Computed values

Mg diffusion in the Σ9 symmetric tilt grain boundary of fcc Rh with (221) boundary plane and [1-10] tilt axis; RPBE (remark: the same calculation in r2SCAN missed its lab check); migration barrier of the Mg_Rh–V_Rh complex in the [1-10] direction 1.40 eV; migration barrier of the Mg_Rh–V_Rh complex in the [11-4] direction 1.89 eV; activation energy for migration of the Mg interstitial or interstitialcy along [1-10] 0.53 eV; activation energy for migration of the Mg interstitial or interstitialcy along [11-4] 1.19 eV